Simulation summary

formula	symmetry	theory	volume [Å³/atom]
LiTiOF3	P21	r2SCAN	10.7
CsScBr<sub>3</sub>	P6<sub>3</sub>/mmc, #194	r2SCAN	33.2